DFT results

1. MgZn₃Se₄ (P4̄3m), substitutional Au impurity at the Mg site, atomically ordered alloy: DD-RSH-CAM nearest-neighbour distance d_NN of Au (neighbour: Se), charge +1 2.47 Å, Au displacement from the ideal lattice site, charge state +1 0.24 Å, nearest-neighbour distance d_NN of Au (neighbour: Se), charge 0 2.53 Å, Au displacement from the ideal lattice site, charge state 0 0.06 Å